First-principles data

rev-vdW-DF2 predicts that N-precovered Ru(0001) (3.9 N per nm²) with adsorbed CH3C(C)CH (in-plane cell area 1.02 nm²) (remark: the layer rearranges into a higher form than its reference, and a lower one may exist; the search may have missed a lower arrangement of the layer) has a minimum adsorbate–surface C–Ru distance of 1.96 Å, a largest C-C bond length inside the adsorbate of 1.50 Å and a d_C–H of the adsorbed species of 1.10 Å.

rev-vdW-DF2 predicts that trifluoroacetylacetone (enol) adsorbed on bare RuAl(110) (molecularly adsorbed at 1.00 per nm²) has a shortest C-Ru bond length between adsorbate and surface of 2.15 Å.

rev-vdW-DF2 predicts that CH3CHCH2/RuSi(110) (CsCl-type, Ru/Si-terminated) has a minimum adsorbate–surface C–Ru distance of 2.28 Å, a longest intra-adsorbate C-H bond length of 1.10 Å and a largest C-C bond length inside the adsorbate of 1.50 Å.